Computed values

We ran r2SCAN+rVV10 on a neutral Se atom on Ge's site in H-passivated Ge(111) (periodic surface cell, 1.25 nm²) (remark: this method missed its lab check; includes a rearrangement of the surface) and found that its energy of segregation from the 8th to the 2nd atomic layer (negative when favoured) is -0.58 eV and its segregation energy from the eighth atomic layer to the third atomic layer (negative if favourable) is 0.04 eV.